With r²SCAN, we obtain for CoNi6Sb in P4/mmm (+1% biaxial strain in the (110) plane, other dimensions held) a mean distance to the nearest neighbour of 2.498 Å, a shortest distance from Ni to its first shell of neighbours of 2.482 Å and a longest distance from Ni to its first shell of neighbours of 2.642 Å. With GGA-PBEsol, we obtain for BaAgSi6 in P4/mmm (on the lattice of BaAgGa6) a mean distance to the nearest neighbour of 2.632 Å and a mean distance from the Si site to its 5 nearest neighbours of 2.581 Å. Calculations on Ni5CdP in P4/mmm (on the lattice of Ni5InP) with r²SCAN yield a mean distance to the nearest neighbour of 2.324 Å and a mean distance from the Cd site to its 12 nearest neighbours of 2.627 Å. With GGA-PBEsol, we obtain for MgCo2 in Fd-3m (spins tetrahedral) a mean distance to the nearest neighbour of 2.517 Å.